According to ωB97M-V//r2SCAN+rVV10 with a CCSD(T) cluster correction, the reaction O-H* + AlMe3 → O-AlMe2* + CH4 (first ligand exchange) on SiO2(10-10) α-quartz surface bearing 7.6 vicinal silanols/nm² (1.31 nm² surface cell) (remark: r2SCAN+rVV10 missed its lab check on barriers) has an Ea (relative to the adsorbed state) of 0.66 eV, a relative energy of the transition state (zero = separated reactants) of -0.49 eV and a reverse activation energy from the adsorbed products of 2.51 eV.

At the HSE06-D3(BJ)//r2SCAN+rVV10 with a ωB97M-V cluster correction level, the reaction N-H* + In(NMe2)3 → N-In(NMe2)2* + HNMe2 (first ligand exchange) on β-Si3N4(0001) terminated with 6.0 NH2 and 6.0 NH groups per nm² (1.50 nm² supercell) (remark: r2SCAN+rVV10 missed its lab check on barriers) shows a forward barrier from the adsorbed state of 0.64 eV, a transition state energy ETS referenced to the non-interacting reactants of -0.89 eV, a reverse activation energy relative to the adsorbed products of 1.04 eV and an overall energy barrier including desorption (largest rise from any state to a subsequent one) of 0.64 eV.

According to HSE06-D3(BJ)//r2SCAN+rVV10 with a CCSD(T) cluster correction, the reaction Si-H* + BMe3 → Si-BMe2* + CH4 (ligand exchange on a hydrogen-ended surface) on Si(100)-(2×1), with one H on each dimer atom (1.18 nm² cell) (remark: not checked against measurements) has a forward barrier from the adsorbed state of 1.15 eV, a transition state energy ETS referenced to the non-interacting reactants of 0.80 eV, a reverse activation energy relative to the adsorbed products of 1.18 eV and an overall energy barrier including desorption (largest rise from any state to a subsequent one) of 1.15 eV.

At the RPBE//r2SCAN+rVV10 level, the reaction Al(CH3)3(g) → Al(CH3)2* + CH3* (dissociative adsorption; Al(CH3)2 goes to the As atom and CH3 to the Ga atom) at two bonded surface atoms (bare Ga and bare As) on clean GaAs(111)A-2×2 (1.66 nm² cell) (remark: r2SCAN+rVV10 missed its lab check on barriers) shows an Ea (relative to the adsorbed state) of 0.15 eV, a relative energy of the transition state (zero = separated reactants) of 0.40 eV, an activation energy of the reverse reaction of 0.54 eV and an overall energy barrier (largest rise from any state to a later one) of 0.40 eV.

At the r2SCAN+rVV10 level, the etch step (*Ge)(*GeH)Ge(OH)2 + H2O(g) → (*Ge)Ge(OH)3 + *GeH2 (H2O breaking the Ge-Ge chain bond; once the site has reacted with 1 H2O) on Ge(110), with one H on each top Ge atom (1.36 nm² cell) (remark: this method missed its lab check on barriers) shows a forward barrier from the adsorbed state of 1.68 eV, a transition state energy ETS referenced to the free reactants of 1.19 eV and a reverse barrier height of 0.76 eV.

According to rev-vdW-DF2//r2SCAN+rVV10, the reaction I* + H* → HI(g) (recombinative desorption) at two bonded surface atoms (Si-I and Ge-H) on Si(110) slab with the remaining surface sites capped by H atoms (1.25 nm² supercell) (remark: r2SCAN+rVV10 missed its lab check on barriers; the saddle may be that of another motion) has a reaction barrier of 2.19 eV, a reverse activation energy relative to the adsorbed products of 0.04 eV and an overall energy barrier including desorption (largest rise from any state to a subsequent one) of 2.46 eV.

According to rev-vdW-DF2//r2SCAN+rVV10, the reaction OH* + EtOH → OEt* + H2O (surface group's replacement) on hydroxylated wurtzite ZnO(0001), with 5.6 bridging OH per nm² (1.08 nm² cell) (remark: not checked against measurements; a barrierless path may exist; a higher saddle may lie on the way; a lower path may exist; the polar slab has an unscreened field; the product isn't quite the equation's; the saddle covers only a later part of the step) has an Ea from the start of the path of 0.08 eV, a relative energy of the transition state (zero = separated reactants) of -1.07 eV and an overall energy barrier including desorption (largest rise from any state to a later one) of 1.04 eV.

According to HSE06-D3(BJ)//r2SCAN+rVV10, the etch step *GaCl + HCl(g) → *GaCl-Cl + H (on 1 P), where Cl is shared with Ga (HCl splitting its H-Cl bond; once the site has reacted with 1 HCl) on clean GaP(110) slab (1.25 nm² surface cell) (remark: not checked against measurements; a higher saddle may lie on the way; the saddle covers only a later part of the step) has an ETS − EIS of 1.20 eV and an apparent activation barrier relative to the separated reactants of -0.46 eV.

According to HSE06-D3(BJ)//r2SCAN+rVV10, the reaction O-H* + Sn(tBu)(NMe2)3 → O-Sn(tBu)(NMe2)2* + HNMe2 (first ligand exchange) on (0001) surface of α-Al2O3, hydroxylated with 15.3 bridging OH per nm² (1.37 nm² supercell) (remark: r2SCAN+rVV10 missed its lab check on barriers; a lower path may exist) has a forward barrier from the adsorbed state of 0.98 eV, a transition state energy ETS referenced to the non-interacting reactants of -0.24 eV and a reverse activation energy relative to the adsorbed products of 0.00 eV.